DFT-PBEsol run on Cu2CdTiTe4 (I-42m), -0.5% uniaxial strain along [110] finished: calculated smallest valence-to-conduction band gap at the same k-point = 0.344 eV